CaAsSe3 (P1), Cl substituting for Se (site 4 of 6), 1 in 18; r²SCAN (remark: doubtful: the cell, or its vacuum, may be too small for this result); average distance from the dopant site to its 6 nearest neighbors 3.147 Å
Mg3ZnO4 (R3m), Ag substituting for Mg (site 2 of 6), 16.7% Ag; r²SCAN (remark: doubtful: the result may have an error that comes from the set-up or the analysis); average distance from the dopant site to its 6 nearest neighbors 2.433 Å
galena (PbS) (Fm-3m, No. 225), antimony atom occupying a sulfur lattice site (Sb(S)), x_Sb = 6.25%; r2SCAN+rVV10 (remark: doubtful: the k-mesh, or the interpolation on it, may be too coarse); average distance from the dopant site to its 6 nearest neighbors 3.042 Å
mazorite (Ba3P2O8), scandium atom occupying a barium lattice site (Sc(Ba)) (6-fold site), x_Sc = 8.33%; HSE06 (remark: doubtful: the cells may differ in a second way, such as a distortion that only some of them made, so their differences needn't come from the stated change); average distance from the dopant site to its 6 nearest neighbors 2.449 Å
NaRuF6 (R-3), Fe substituting for Ru, 1 in 4; GGA-PBEsol; average distance from the dopant site to its 6 nearest neighbors 1.756 Å; relative change in mean atomic volume -3.170 %
rhombohedral Li5HF4 (R-3m, No. 166), zinc atom occupying a lithium lattice site (Zn(Li)) (site 2 of 3), 1 in every 20 substituted; r²SCAN (remark: doubtful: the result may have an error that comes from the set-up or the analysis); average distance from the dopant site to its 6 nearest neighbors 2.158 Å
rhombohedral LaBiAl2O6 (R3, No. 146), titanium atom occupying a bismuth lattice site (Ti(Bi)), 1 in every 4 substituted; r²SCAN (remark: doubtful: the run may have ended in a false, metastable or unconverged electronic or spin state); average distance from the dopant site to its 6 nearest neighbors 2.173 Å
rhombohedral CdSbO3 (R3, No. 146), gallium atom occupying a cadmium lattice site (Ga(Cd)) (site 1 of 2), 1 in every 8 substituted; GGA-PBEsol; average distance from the dopant site to its 6 nearest neighbors 2.081 Å; relative change in mean atomic volume -1.937 %
4H-SnS2 (P63mc), Be substituting for Sn, 1 in 8; r2SCAN+D3(BJ); average distance from the dopant site to its 6 nearest neighbors 2.520 Å; relative change in mean atomic volume 0.436 %
orthorhombic Cs4HBr3 (Cmmm, No. 65), tellurium atom occupying a bromine lattice site (Te(Br)) (site 1 of 2), x_Te = 16.7%; HSE06; average distance from the dopant site to its 6 nearest neighbors 3.853 Å; relative change in mean atomic volume 2.171 %
SrBi2ZrO6 (R3), Sb substituting for Bi (site 2 of 2), 1 in 8; HSE06 (remark: doubtful: the result may have an error that comes from the set-up or the analysis); average distance from the dopant site to its 6 nearest neighbors 2.509 Å
rhombohedral HfTi7C4N4 (R3m, No. 160), bismuth atom occupying a titanium lattice site (Bi(Ti)) (site 6 of 7), x_Bi = 14.3%; r²SCAN; average distance from the dopant site to its 6 nearest neighbors 2.881 Å; relative change in mean atomic volume 12.91 %
spinel Ni2GeO4, selenium atom occupying a nickel lattice site (Se(Ni)), 1 in every 8 substituted; HSE06; average distance from the dopant site to its 6 nearest neighbors 2.277 Å; relative change in mean atomic volume 5.282 %
InSb-IV (Cmcm), S substituting for Sb (6-fold site), 1 in 12; GGA-PBEsol (remark: doubtful: the cell, or its vacuum, may be too small for this result); average distance from the dopant site to its 6 nearest neighbors 2.933 Å
orthorhombic Pb3CdSeTe3 (Pmmm, No. 47), gallium atom occupying a cadmium lattice site (Ga(Cd)), 1 in every 4 substituted; r²SCAN (remark: doubtful: the k-mesh, or the interpolation on it, may be too coarse); average distance from the dopant site to its 6 nearest neighbors 3.129 Å
δ-MoN (P6_3mc, No. 186), scandium atom occupying a molybdenum lattice site (Sc(Mo)) (site 1 of 2), 1 in every 16 substituted; r²SCAN (remark: doubtful: a reported test of magnetic order or of stability may not show what is said of it); average distance from the dopant site to its 6 nearest neighbors 2.207 Å
tetragonal Ti4Cr3N7 (I4mm, No. 107), lead atom occupying a titanium lattice site (Pb(Ti)) (site 2 of 4), x_Pb = 25%; GGA-PBEsol (remark: not the ground state); average distance from the dopant site to its 6 nearest neighbors 2.564 Å; relative change in mean atomic volume 18.42 %
cubic Sr2ZrGeO6 (Fm-3m, No. 225), indium atom occupying a germanium lattice site (In(Ge)), 1 in every 4 substituted; r²SCAN (remark: doubtful: the cell's symmetry or starting geometry may have kept it from a lower structure); average distance from the dopant site to its 6 nearest neighbors 2.039 Å
monoclinic Ti2CrN3 (C2/m, No. 12), bismuth atom occupying a titanium lattice site (Bi(Ti)) (site 2 of 3), x_Bi = 25%; r²SCAN; average distance from the dopant site to its 6 nearest neighbors 2.787 Å; relative change in mean atomic volume 27.40 %
BaCu2O2 (I41/amd), Ti substituting for Ba, 10% Ti; r²SCAN; average distance from the dopant site to its 6 nearest neighbors 2.107 Å; relative change in mean atomic volume -3.368 %
LaTaO4 (Cmc21), Cd substituting for Ta, 1 in 4; HSE06; average distance from the dopant site to its 6 nearest neighbors 2.256 Å; relative change in mean atomic volume -0.332 %
orthorhombic Pb3SnSSe3 (Pmm2, No. 25), arsenic atom occupying a selenium lattice site (As(Se)) (site 2 of 3), 1 in every 12 substituted; r²SCAN; average distance from the dopant site to its 6 nearest neighbors 2.974 Å
monoclinic IrBi2O6 (Pc, No. 7), tin atom occupying a bismuth lattice site (Sn(Bi)) (site 2 of 2), x_Sn = 25%; r²SCAN; average distance from the dopant site to its 6 nearest neighbors 2.078 Å; relative change in mean atomic volume 0.734 %
Cr2WMoN4 (P3m1), Sn substituting for Cr (site 2 of 4), 25% Sn; GGA-PBEsol (remark: doubtful); average distance from the dopant site to its 6 nearest neighbors 2.647 Å; relative change in mean atomic volume 11.95 %
trigonal BaSi2 (P-3m1), Ta substituting for Ba, 16.7% Ta; r²SCAN; average distance from the dopant site to its 6 nearest neighbors 2.749 Å; relative change in mean atomic volume -1.457 %
rock-salt TiN (Fm-3m, No. 225), palladium atom occupying a titanium lattice site (Pd(Ti)), x_Pd = 3.7%; r²SCAN (remark: doubtful: the cells may differ in a second way, such as a distortion that only some of them made, so their differences needn't come from the stated change); average distance from the dopant site to its 6 nearest neighbors 2.311 Å
monoclinic Tl3In2I5 (C2/m, No. 12), zinc atom occupying an indium lattice site (Zn(In)), 1 in every 6 substituted; r²SCAN; average distance from the dopant site to its 6 nearest neighbors 3.206 Å; relative change in mean atomic volume -2.371 %
triclinic Y6Sb2As3Te (P-1, No. 2), tungsten atom occupying an antimony lattice site (W(Sb)), 1 in every 6 substituted; GGA-PBEsol (remark: doubtful: the result may have an error that comes from the set-up or the analysis); average distance from the dopant site to its 6 nearest neighbors 2.961 Å
rhombohedral MgTiF6 (R-3, No. 148), bismuth atom occupying a magnesium lattice site (Bi(Mg)), 1 in every 4 substituted; r²SCAN; average distance from the dopant site to its 6 nearest neighbors 2.234 Å
delta-AuSn (P6_3/mmc, No. 194), molybdenum atom occupying a tin lattice site (Mo(Sn)), 1 in every 16 substituted; r²SCAN (remark: doubtful: two programs disagree under PBEsol); average distance from the dopant site to its 6 nearest neighbors 2.858 Å
TaN (P-62m), Cr substituting for Ta (6-fold site), 16.7% Cr; r²SCAN (remark: doubtful: the cells may differ in a second way, such as a distortion that only some of them made, so their differences needn't come from the stated change); average distance from the dopant site to its 6 nearest neighbors 2.130 Å
ilmenite-type LiNbO3 (R-3, No. 148), yttrium atom occupying a niobium lattice site (Y(Nb)), 1 in every 8 substituted; HSE06; average distance from the dopant site to its 6 nearest neighbors 2.259 Å